CCSD(T)//PBE0-D3(BJ) gives the gas-phase reaction BHI2 → BI2 + H (remark: not checked against measurements) a bond dissociation energy at 298 K (as an enthalpy) of 421.6 kJ/mol.
PBE0-D3(BJ) predicts that the gas-phase reaction Ag(guan) → Ag + guan (guan: N,N'-diisopropyl-2-dimethylamidoguanidinato) (remark: not checked against measurements) has a bond dissociation energy at 298 K (as an enthalpy) of 173.7 kJ/mol and an entropy of reaction, ΔS_rxn (T = 298 K, P = 1 bar) of 132 J/(mol K).
ωB97M-V//PBE0-D3(BJ) gives the gas-phase reaction SeH(OMe) → SeH + OMe (remark: not checked against measurements) a bond dissociation energy at 298 K (as an enthalpy) of 204.8 kJ/mol, a reaction free energy at 298 K and 1 bar of 163 kJ/mol, a reaction free energy at 500 K and 1 bar of 135 kJ/mol and a reaction free energy at 700 K and 1 bar of 107 kJ/mol.
r2SCAN-D4//PBE0-D3(BJ) predicts that the gas-phase reaction SiPh4 → SiPh3 + Ph (remark: not checked against measurements) has a bond dissociation energy at 298 K (as an enthalpy) of 379.3 kJ/mol.
PBE0-D3(BJ) gives the gas-phase reaction Si(NHtBu)(NMe2)3 → Si(NMe2)3 + NHtBu (remark: not checked against measurements) a bond dissociation energy at 298 K (as an enthalpy) of 416.0 kJ/mol and an entropy of reaction, ΔS_rxn (T = 298 K, P = 1 bar) of 227 J/(mol K).
ωB97M(2)//PBE0-D3(BJ) predicts that the gas-phase reaction BMe2(tBu) → BMe2 + tBu (remark: not checked against measurements) has a bond dissociation energy at 298 K (as an enthalpy) of 397.4 kJ/mol.
ωB97M(2)//PBE0-D3(BJ) gives the gas-phase reaction GeMe3(NEt2) → GeMe3 + NEt2 (remark: not checked against measurements) a bond dissociation energy at 298 K (as an enthalpy) of 318.9 kJ/mol.
r2SCAN-D4//PBE0-D3(BJ) predicts that the gas-phase reaction Ir(MeCp)(cod) → Ir(cod) + MeCp (cod: 1,5-cyclooctadiene) (remark: not checked against measurements) has a bond dissociation energy at 298 K (as an enthalpy) of 444.4 kJ/mol.
r2SCAN-D4//PBE0-D3(BJ) predicts that the gas-phase reaction Mo(iPr)F5 → MoF5 + iPr has a bond dissociation energy at 298 K (as an enthalpy) of 121.2 kJ/mol.
PBE0-D3(BJ) predicts that the gas-phase reaction Ta(OH)2 → Ta(OH) + OH (remark: not checked against measurements; a ground state's spin is unsure; spin-orbit coupling is treated only roughly) has a bond dissociation energy at 298 K (as an enthalpy) of 552.5 kJ/mol and an entropy of reaction, ΔS_rxn (T = 298 K, P = 1 bar) of 143 J/(mol K).
PBE0-D3(BJ) gives the gas-phase reaction TaF4(OtBu) → TaF4 + OtBu (remark: not checked against measurements) a bond dissociation energy at 298 K (as an enthalpy) of 441.5 kJ/mol and an entropy of reaction, ΔS_rxn (T = 298 K, P = 1 bar) of 181 J/(mol K).
PBE0-D3(BJ) gives the gas-phase reaction Si(NMe2) → Si + NMe2 (remark: not checked against measurements) a bond dissociation energy at 298 K (as an enthalpy) of 378.8 kJ/mol and an entropy of reaction, ΔS_rxn (T = 298 K, P = 1 bar) of 145 J/(mol K).
ωB97M(2)//PBE0-D3(BJ) gives the gas-phase reaction PF4 → PF3 + F a bond dissociation energy at 298 K (as an enthalpy) of 222.1 kJ/mol.
PBE0-D3(BJ) predicts that the gas-phase reaction Al(allyl)3 → Al(allyl)2 + allyl (remark: not checked against measurements) has a bond dissociation energy at 298 K (as an enthalpy) of 248.0 kJ/mol and an entropy of reaction, ΔS_rxn (T = 298 K, P = 1 bar) of 178 J/(mol K).
PBE0-D3(BJ) gives the gas-phase reaction Fe(PF3)4 → Fe(PF3)3 + PF3 (remark: this method missed its lab check) a bond dissociation energy at 298 K (as an enthalpy) of 146.6 kJ/mol and an entropy of reaction, ΔS_rxn (T = 298 K, P = 1 bar) of 177 J/(mol K).
PBE0-D3(BJ) gives the gas-phase reaction FeCpI(CO)2 → FeCpI(CO) + CO (remark: this method missed its lab check; a ground state's spin is unsure) a bond dissociation energy at 298 K (as an enthalpy) of 113.1 kJ/mol and an entropy of reaction, ΔS_rxn (T = 298 K, P = 1 bar) of 179 J/(mol K).
CCSD(T)//PBE0-D3(BJ) predicts that the gas-phase reaction Re(SiH3)(CO)5 → Re(CO)5 + SiH3 (remark: not checked against measurements) has a bond dissociation energy at 298 K (as an enthalpy) of 291.6 kJ/mol.
r2SCAN-D4//PBE0-D3(BJ) gives the gas-phase reaction HfCpEt3 → HfCpEt2 + Et (remark: not checked against measurements) a bond dissociation energy at 298 K (as an enthalpy) of 279.3 kJ/mol.
CCSD(T)//PBE0-D3(BJ) gives the gas-phase reaction Ti(OMe)3(OEt) → Ti(OMe)3 + OEt (remark: not checked against measurements) a bond dissociation energy at 298 K (as an enthalpy) of 401.7 kJ/mol.
PBE0-D3(BJ) gives the gas-phase reaction VCl3(hmds) → VCl3 + hmds (hmds: bis(trimethylsilyl)amido) (remark: not checked against measurements) a bond dissociation energy at 298 K (as an enthalpy) of 304.6 kJ/mol and an entropy of reaction, ΔS_rxn (T = 298 K, P = 1 bar) of 217 J/(mol K).
ωB97M-V//PBE0-D3(BJ) predicts that the gas-phase reaction SrF2 → SrF + F (remark: not checked against measurements) has a bond dissociation energy at 298 K (as an enthalpy) of 575.8 kJ/mol, a reaction free energy at 298 K and 1 bar of 542 kJ/mol, a reaction free energy at 500 K and 1 bar of 519 kJ/mol and a reaction free energy at 700 K and 1 bar of 495 kJ/mol.
CCSD(T)//PBE0-D3(BJ) predicts that the gas-phase reaction MgPhCl → MgCl + Ph (remark: not checked against measurements) has a bond dissociation energy at 298 K (as an enthalpy) of 304.5 kJ/mol.
ωB97M-V//PBE0-D3(BJ) predicts that the gas-phase reaction Fe(MeCp)2 → Fe(MeCp) + MeCp (remark: not checked against measurements; unsure, as CCSD(T) disagrees; a ground state's spin is unsure) has a bond dissociation energy at 298 K (as an enthalpy) of 420.6 kJ/mol, a reaction free energy at 298 K and 1 bar of 347 kJ/mol, a reaction free energy at 500 K and 1 bar of 296 kJ/mol and a reaction free energy at 700 K and 1 bar of 246 kJ/mol.
ωB97M(2)//PBE0-D3(BJ) gives the gas-phase reaction GeCl2(OH)2 → GeCl2(OH) + OH (remark: not checked against measurements) a bond dissociation energy at 298 K (as an enthalpy) of 424.3 kJ/mol.
r2SCAN-D4//PBE0-D3(BJ) predicts that the gas-phase reaction Mo(vtms)(CO)5 → Mo(CO)5 + SiMe3(vinyl) (vtms: vinyltrimethylsilane) (remark: this method missed its lab check) has a bond dissociation energy at 298 K (as an enthalpy) of 120.9 kJ/mol.
PBE0-D3(BJ) predicts that the gas-phase reaction Rh(hfac)(chd) → Rh(chd) + hfac (chd: 1,3-cyclohexadiene, hfac: hexafluoroacetylacetonato) (remark: not checked against measurements; a structure keeps a stray imaginary mode) has a bond dissociation energy at 298 K (as an enthalpy) of 476.6 kJ/mol and an entropy of reaction, ΔS_rxn (T = 298 K, P = 1 bar) of 232 J/(mol K).
CCSD(T)//PBE0-D3(BJ) gives the gas-phase reaction Ge(EtCp)2 → Ge(EtCp) + EtCp (remark: not checked against measurements) a bond dissociation energy at 298 K (as an enthalpy) of 269.8 kJ/mol.
ωB97M-V//PBE0-D3(BJ) predicts that the gas-phase reaction SnCl2(SMe2) → SnCl2 + Me2S (remark: not checked against measurements) has a bond dissociation energy at 298 K (as an enthalpy) of 81.0 kJ/mol, a reaction free energy at 298 K and 1 bar of 36 kJ/mol, a reaction free energy at 500 K and 1 bar of 3 kJ/mol and a reaction free energy at 700 K and 1 bar of -28 kJ/mol.
PBE0-D3(BJ) predicts that the gas-phase reaction GeCl(NMe2)3 → GeCl(NMe2)2 + NMe2 (remark: not checked against measurements) has a bond dissociation energy at 298 K (as an enthalpy) of 280.3 kJ/mol and an entropy of reaction, ΔS_rxn (T = 298 K, P = 1 bar) of 201 J/(mol K).
r2SCAN-D4//PBE0-D3(BJ) gives the gas-phase reaction In(nacnac)3 → In(nacnac)2 + nacnac (nacnac: N,N'-dimethyl-2,4-pentanediiminato) (remark: not checked against measurements) a bond dissociation energy at 298 K (as an enthalpy) of 322.4 kJ/mol.
CCSD(T)//PBE0-D3(BJ) predicts that the gas-phase reaction Zr(NHtBu)(OMe)3 → Zr(OMe)3 + NHtBu (remark: not checked against measurements) has a bond dissociation energy at 298 K (as an enthalpy) of 390.0 kJ/mol.
ωB97M-V//PBE0-D3(BJ) gives the gas-phase reaction GeMe2(NMe2)2 → GeMe(NMe2)2 + Me a bond dissociation energy at 298 K (as an enthalpy) of 324.8 kJ/mol, a reaction free energy at 298 K and 1 bar of 275 kJ/mol, a reaction free energy at 500 K and 1 bar of 239 kJ/mol and a reaction free energy at 700 K and 1 bar of 204 kJ/mol.